a Ge dangling bond (backed by three Ge) near the interface of GeO2 on Ge(001), 1.5 Å into the Ge from interface 2, total charge 0, reaction: Ge-H + HF → Ge-F + H2 by r2SCAN meta-GGA (remark: one path at one site in one model; not checked against measurements) => energy of the activated complex (ref. charge-neutral passivated site alone and free HF) 1.56 eV, final-state energy minus the summed energies of the separate neutral passivated site and gas-phase HF molecule -0.07 eV, energy of the separated products relative to the separated reactants -0.28 eV